First-principles data

Within HSE12, RbCuCoTe₂ (I4̄m2) is found to have a largest local magnetic moment (spin contribution) of 2.581 μ_B.

fergusonite gadolinium orthoniobate (+3% biaxial strain in the (001) plane, other dimensions held) was studied in HSE06, where its largest local magnetic moment (spin contribution) equals 6.954 μ_B.

Within r²SCAN, cesium hexafluororhenate(IV) (P3̄m1) (-0.75% biaxial strain in the (0001) plane) is found to have a largest local magnetic moment (spin contribution) of 2.567 μ_B, a strain energy of 0.568 meV per atom and a mean in-plane stress σ∥ (positive = tensile) of -0.376 GPa.

CsScMnI6 (P312) (+1.5% biaxial strain in the (0001) plane) was studied in WC, where its largest local magnetic moment (spin contribution) equals 4.401 μ_B.

Within optPBE-vdW, MgMn₂NbO₆ (P1) is found to have a largest local magnetic moment (spin contribution) of 4.231 μ_B.

Within PBEsol0, Mg₂MnIBr₅ (Cm) (spins alternating (001) planes) is found to have a largest local magnetic moment (spin contribution) of 4.550 μ_B.

SrVO₃ (P2₁/m) was studied in AM05+U, where its largest local magnetic moment (spin contribution) equals 1.035 μ_B.

MgV₂S₄ (Fd3̄m) (spins up-up-down-down) was studied in SCAN+rVV10, where its largest local magnetic moment (spin contribution) equals 1.772 μ_B and its ΔE vs. the state converged from a ferromagnetic initial guess equals -26.24 meV per V atom.